DFT results

Calculations on trigonal GaSF in #156 (2 GPa) with HSE06+D3 (remark: doubtful: two programs disagree under rVV10) yield a shortest distance from Ga to its first shell of neighbours of 1.760 Å and a longest distance from Ga to its first shell of neighbours of 1.760 Å.
Calculations on monoclinic Ga2S3 in #9 with DFT-HSE06 yield a shortest distance from Ga to its first shell of neighbours of 2.199 Å and a longest distance from Ga to its first shell of neighbours of 2.333 Å.
Calculations on Ga7AlN4P4 in P3m1 (+3.38% shear strain between [0001] and [11-20]) with DFT-r2SCAN (remark: doubtful: the differences between the cells may be largely numerical noise or rounding) yield a shortest distance from Ga to its first shell of neighbours of 1.942 Å and a longest distance from Ga to its first shell of neighbours of 2.357 Å.
With DFT-PBEsol, we obtain for monoclinic Ga2SeS in #10 a shortest distance from Ga to its first shell of neighbours of 2.368 Å and a longest distance from Ga to its first shell of neighbours of 2.523 Å.
With r²SCAN+D3(BJ), we obtain for monoclinic Sb2Ga2Se3Te3 in #10 a shortest distance from Ga to its first shell of neighbours of 2.538 Å and a longest distance from Ga to its first shell of neighbours of 2.987 Å.
With HSE06+D3, we obtain for monoclinic AlGaTe2 in #8 a shortest distance from Ga to its first shell of neighbours of 2.478 Å and a longest distance from Ga to its first shell of neighbours of 2.700 Å.